Calculated properties

Formula  System  Method  Remark  Areal density of Hf(film)–Ag(electrode) contacts [per nm²]  Minimum d(Hf–Ag) across the interface (film Hf, electrode Ag) [Å]  Mean interfacial bond length between film Hf and electrode Ag [Å]
MFM capacitor at V = 0 (film: Pca21 Hf₀.₅Zr₀.₅O₂ (001), both electrodes: Ag (110))  8 cation planes, ordered alloy film, fcc Ag strained in-plane to the film, monodomain with abrupt interfaces, P from cubic fluorite, interface where P starts (points away from the electrode)  r2SCAN+rVV10  not checked against measurements; the electrode is strained by up to 6.8%; an electrode reconstructed; the film reconstructed here  5.0  3.50  3.62